PBEsol run on alpha-MgH2 (P42/mnm), (001) surface, 4.5 Å film finished: surface energy per unit area = 0.87 J/m2
AM05 run on SnSiGe₂ (No. 12) (remark: doubtful: it includes the strain energy of another functional's geometry) finished: formation energy per atom = 0.07 eV atom⁻¹
r2SCAN run on titanium orthosilicate (No. 216) finished: Γ-point frequency of the computational cell's topmost phonon branch = 1161 cm^-1
LDA run on tetragonal stannous fluoride (001), 10.2 Å film finished: E_vac − E_CBM = 2.92 eV